First-principles data

We ran rev-vdW-DF2 on r2SCAN+rVV10 geometries on the reaction Si-O + HCl → Si-Cl + H-O of one molecule with one Si-O bond in amorphous La2Si2O7 (at one 1.63 Å bond picked for a low product, with the attacked Si bonded to 4 O, and the leaving O to 1 Si and 3 La at angles of 86°, 89° and 155° to the bond) (remark: the same calculation in r2SCAN+rVV10 missed its lab check on reaction energies; a learned potential made the glass; other bonds change too; the search is unsure in glasses with a metal; the molecule falls apart with no barrier; includes a lasting rearrangement of the glass) and found that its reaction energy relative to the gas-phase molecule and the pristine glass (negative = exothermic) is 0.07 eV.
We ran RPBE//rev-vdW-DF2 on the reaction Al(N(CH3)2)2(acac)* → Al(N(CH3)2)(acac)* + N(CH3)2* on Al-terminated Ni2Al3(10-11) (acac: acetylacetonate) (remark: this method puts whole depositions too far uphill) and found that its ΔEr (each adsorbed species calculated separately) is -0.41 eV.
When the reaction dmap* → CH3N(CH3)CH2C(CH3)O* + H* on Ni-terminated δ-Ni2Si(100) (axes b < a < c) precovered with 15.3 Si per nm² (1.05 nm² cell, dmap: 1-dimethylamino-2-propoxide) is calculated with harmonic transition-state theory on r2SCAN+rVV10//rev-vdW-DF2 (remark: the same calculation in rev-vdW-DF2 missed its lab check on clean surfaces' barriers; the surface itself rearranges; a structure isn't fully relaxed), the log10 of the site-normalized backward rate constant in s⁻¹ at unit coverages, 300 °C is 0.2.
We ran r2SCAN+rVV10 on rescaled r2SCAN geometries on the V_Ta–P complex in TaN (space group P-62m) (the lowest of the inequivalent Ta sites, P next to 3 N) (remark: not checked against measurements; the small cell strains the interstitial, raising its energy; includes the vacancy's move to another kind of site) and found that its interstitial P–vacancy binding energy without zero-point correction (positive = attractive) is 3.87 eV and its Eb(P–vacancy) for interstitial P (positive = bound, incl. r²SCAN ZPE) is 3.89 eV.
When In_B in TiB2 (space group P6/mmm) (rich limits set by the pure elements or spontaneous vacancies, ignoring other compounds) is calculated with DFT (r2SCAN) (remark: not checked against measurements; may not be converged with the cell's size), the defect formation energy of dissolved In, Ti-rich chemical potentials, bulk In reference is 7.05 eV and the defect formation energy of dissolved In, B-rich chemical potentials, bulk In reference is 8.73 eV.
We ran PBE0-D3(BJ) on r2SCAN+rVV10 geometries on one H2 molecule in amorphous phase of Y2O3 (at one cell's bottleneck, in a ring of 5 Y and 5 O atoms, centred 1.3 Å from the nearest atom of the undisturbed glass, closest contact H to O 1.81 Å) (remark: not checked against measurements; a learned potential made the glass; bonds of the glass change; for the intact gas, which may also react with the glass) and found that its permeation activation energy EP (maximum along the most favorable pathway through the glass, measured from the free gas) is 1.35 eV and its migration energy Em (deepest site to the peak of the lowest-barrier path across the glass) is 1.47 eV.
When interstitial sulfur just below the Al/Rh-terminated (110) surface of RhAl (1.3 S atoms/nm², most stable site 2.15 to 4.3 Å deep) is calculated with r2SCAN+rVV10 on rescaled rev-vdW-DF2 geometries (remark: the same calculation in rev-vdW-DF2 missed its lab check on pure metals; metastable, as a structure with a displaced host atom lies lower), the S absorption energy relative to H2S(g) − H2(g) (negative if exothermic) is 5.24 eV and the relative energy vs. surface S is 6.80 eV.
When Sn on W's site in amorphous WSi2 (mean over sites) is calculated with DFT (r2SCAN) (remark: not checked against measurements; a learned potential made the glass; some hops differ from the host atom's; only 2 sites gave a value; sites were chosen for an easy hop of the host's atom), the Eb(solute–V_W), neighbouring pair, positive for attraction is 0.70 eV and the excess activation energy of vacancy-mediated hopping over W's own (hop barrier difference less vacancy binding) is -1.87 eV.
When a Ga atom (bonded to 4 O; 3.80 Å from the defect) at an O vacancy (charge 0; the missing O was bonded to 3 Ga; nearest metals Ga at 1.5 Å, Ga at 1.7 Å, Ga at 2.5 Å, Ga at 3.3 Å and Ga at 3.5 Å) in a-In–Ga–Zn–O with cation ratio In:Ga:Zn = 1:4:1 is calculated with DFT (r2SCAN) (remark: such values missed their lab check; a learned potential made the glass), the ⁷¹Ga quadrupolar coupling constant C_Q is -13.8 MHz and the EFG asymmetry parameter η is 0.57.
When a recoiling B atom in BN (hexagonal BN structure, bonded to 3 N, 192-atom cell at 0 K, at r2SCAN+rVV10's lattice, kicked along [-0.54 -0.46 1 0.4], 43° from pointing at a bonded neighbour, on a line that passes 0.8 Å from the B atom 5.0 Å ahead, one trajectory after a recoil of 32.6 eV) is calculated with r2SCAN molecular dynamics, the primary knock-on atom (PKA) kinetic energy Ek at a simulation time of 23.41 fs is 2.11 eV, the primary knock-on atom (PKA) kinetic energy Ek at a simulation time of 34.01 fs is 1.65 eV, the primary knock-on atom (PKA) kinetic energy Ek at a simulation time of 50.78 fs is 0.70 eV, the primary knock-on atom (PKA) kinetic energy Ek at a simulation time of 75.96 fs is 0.14 eV, the primary knock-on atom (PKA) kinetic energy Ek at a simulation time of 113.91 fs is 0.10 eV and the primary knock-on atom (PKA) kinetic energy Ek at a simulation time of 172 fs is 0.31 eV.
When the reaction PtF6(g) + 3 CH3CH2OH(g) → Pt(s) + 3 CH3CHO(g) + 6 HF(g) is calculated with r2SCAN+rVV10//rev-vdW-DF2 (remark: this method missed its lab check, putting depositions too far uphill), the reaction energy (electronic) is -5.69 eV, the ΔG at 200 °C with each gas at 1 bar is -9.55 eV, the ΔG at 300 °C with each gas at 1 bar is -10.26 eV and the ΔG at 400 °C with each gas at 1 bar is -10.98 eV.
When Cl adatom on Al-terminated Al3Ta(110) at an Cl precoverage of 8.6 nm⁻² (1.4 nm² cell) is calculated with rev-vdW-DF2 (remark: the surface itself rearranges; an adsorbed state may be short-lived; the layer has a lower arrangement that the search missed; may include a further rebuilding of the surface), the sum of net atomic Bader charges over the adsorbate is -0.79 e, the Δφ on adsorption is -0.09 eV and the highest harmonic vibrational frequency of the adsorbate is 292 cm^-1.